First-principles data

When TbRbS2 in #166 is calculated with r²SCAN and r²SCAN+rVV10, the ion-clamped dielectric constant is 4.52, the ionic part of the relative permittivity is 6.66, the refraction index is 2.13, the birefringence is 0.224, the reflectivity below the band gap is 0.130 and the clamped-ion polarisability is 14.0 Å³ per formula unit.